Crystal  Space group  System  Functional  Remark  Calculated energy gap [eV]  experiment
tin(II) bromide (SnBr$_2$)  Pnma  +3% uniaxial strain along [001], other dimensions held  GW (G0W0@r2SCAN)  -  3.65  unstrained SnBr2 (Pnma): band gap 3.4 eV
C$_{17}$H$_{15}$NO$_4$  P1  +2% biaxial strain in the (001) plane  r2SCAN+D3(BJ)  -  2.63  -
MgB$_2$GeN$_4$  I-42m  -  DFT-PBEsol  -  3.00  -
Ag$_2$SbGaTe$_4$  Aem2  -  DFT (r2SCAN)  -  0.46  -
Pb$_2$LaNbO$_6$  C2/m  -  DFT (r2SCAN)  -  2.38  -
CdSiN$_2$  R-3m  -  HSE03  -  0.00  -
MgV$_3$N  Pm-3m  -  hybrid DFT (HSE06)  -  0.00  -
LiBa$_2$CuAs$_2$  P-6m2  -  DFT-PBEsol  -  0.38  -
Ag$_2$NiGeSe$_4$  I-4  spins alternating (110) planes  HISS  doubtful  1.64  -
2H-cuprous chromite  -  +0.75% biaxial strain in the (0001) plane  DFT-PBEsol  -  0.97  unstrained CuCrO2 (R-3m): band gap 3.2 eV
In$_3$B$_2$Sb$_3$P$_2$  C2/m  -  MGGAC  -  0.00  -
Al4MnCu  P4/mmm  -  hybrid DFT (HSE06)  -  0.00  -